Simulation summary

At the HISS level, Au$_{2}$AlFeO$_{4}$ (R$\bar{3}$m, #166) shows a mean atomic volume of 11.7 Å^3/atom.

According to r2SCAN, LaErLi2Si2 (P-3m1) has a N(E) within ~0.2 eV of E$_{F}$ of 0.370 states/eV per atom, a spin polarisation of the electronic states near the Fermi level of -47.40 % and a largest local spin magnetic moment μ$_{spin}$ of 2.977 μB.

According to BEEF-vdW, KBrCl6 (C2/m) has a calculated minimum direct band gap of 1.847 eV.

According to HSE06, Ni$_{3}$Ag$_{6}$InSb (Cm, #8) (under uniaxial strain of -1% in the [010] direction) has a N(E) within ~0.4 eV of E$_{F}$ of 0.310 states/eV per atom.

At the r2SCAN level, CsIBr (Cm) shows a heat of formation of -1.43 eV/atom.

At the MACE-MPA-0 (machine-learned potential) level, Mg$_{3}$AuIn$_{2}$ (P4/mmm, #123) shows an arithmetic mean of the Voigt and Reuss shear moduli of 14.28 GPa, a Hill Young's modulus E$_{H}$ of 38.61 GPa, a C$_{11}$ of 60.67 GPa, a C$_{12}$ of 32.90 GPa, a C$_{13}$ of 38.24 GPa and a C$_{33}$ of 50.80 GPa.

According to r2SCAN, Mg$_{3}$Cd$_{2}$Zn$_{3}$O$_{8}$ (Cm, #8) has an a-axis length of 22.39 Å, a b of 3.323 Å, a c-axis length of 5.744 Å, a density ρ of 5.001 g/cm³, a mean nearest-neighbour distance of 1.991 Å and a lattice angle β of the conventional cell of 104.9 °.

At the r2SCAN level, BaLaNiSbO$_{6}$ (Cm, #8) (at p = 4 GPa) (remark: doubtful) shows an electron effective mass of 1.05 m₀.

According to PET-MAD-S 1.6 (machine-learned potential), Nb$_{4}$GaC$_{2}$ (R$\bar{3}$m, #166) (under uniaxial strain of +1% in the [11$\bar{2}$0] direction) has an E$_{strain}$ of 0.977 meV atom⁻¹ and a stress along the uniaxial loading direction (positive for tension) of 2.303 GPa.

According to r2SCAN, Mg$_{2}$Cd$_{6}$S$_{5}$Se$_{3}$ (P3m1, #156) (with the lattice vectors of Mg$_{2}$Zn$_{6}$S$_{5}$Se$_{3}$) has a mean nearest-neighbour distance of 2.383 Å and a mean distance between the cadmium site and the 4 closest atoms of 2.434 Å.

At the r2SCAN level, MnFeIr$_{2}$Co$_{2}$In$_{2}$ (I222, #23) shows a N(E) within ~0.4 eV of E$_{F}$ of 0.548 states/eV per atom, a spin polarisation of the electronic states near the Fermi level of -15.13 %, a largest local spin magnetic moment μ$_{spin}$ of 3.628 μB and an E$_{rel}$ (reference: P$\bar{4}$m2 ordering, 100% unlike pairs) of 33.97 meV atom⁻¹.

According to PBEsol, RuCo$_{2}$NiPtAl$_{5}$ (Amm2, #38) has a mean atomic volume of 12.4 Å^3/atom.

According to r2SCAN, BaPtTeO$_{6}$ (P312, #149) has a mean atomic volume of 15.5 Å^3/atom.

According to PBEsol, MoRuIrO$_{6}$ (P$\bar{3}$m1, #164) has a mean atomic volume of 9.5 Å^3/atom.

At the PBEsol level, Cu4Ag2Al9 (C2/m) shows a N(E) within ~0.4 eV of E$_{F}$ of 0.325 states/eV per atom and a ΔE relative to the C2 configuration of 3.128 meV atom⁻¹.

At the HSE06 level, Ta$_{3}$Mn$_{5}$Co$_{3}$Zn (P3m1, #156) shows a magnetization M of 0.94 μ_B/atom.